Calculated properties

r²SCAN on r²SCAN+rVV10 geometries predicts that the reaction Si-O + HBr → Si-Br + H-O of one molecule with one Si-O bond in phosphosilicate glass (PSG) with P:Si = 1:8 (Si32P4O74 model) (scission of one 1.63 Å bond chosen for its low-energy product, with 4 O around the attacked silicon and 2 Si subtending 137° at the leaving oxygen) (remark: the same calculation in r2SCAN+rVV10 missed its lab check on reaction energies; the glass is a bond-switching model) has a reaction energy ΔE referenced to the isolated molecule and the bare glass, negative if favorable of 0.13 eV.
HSE06-D3//r²SCAN+rVV10 predicts that tricarbonyl(2,3-dimethylbutadiene)ruthenium adsorbed on hydroxylated anatase TiO2(001), with 4.7 terminal OH per nm² (molecular adsorption, coverage 0.78 nm⁻²) (remark: not checked against measurements; the real surface's reconstruction is left out) has an adsorbate binding energy Eb (more negative = stronger binding) of -0.90 eV.